compound & method & remark & migration energy of the Co–vacancy pair on Cu sites along [310] [eV] & migration energy of the Co–vacancy pair on Cu sites along [$\bar{1}$30] [eV] & migration energy of the Co interstitial or interstitialcy along [310] [eV] & migration energy of the Co interstitial or interstitialcy along [$\bar{1}$30] [eV] \\
\hline
intergranular diffusion of Co along the Σ5 (001) twist grain boundary of fcc Cu & RPBE & the same calculation in r2SCAN missed its lab check & 0.29 & 0.29 & 0.23 & 0.23 \\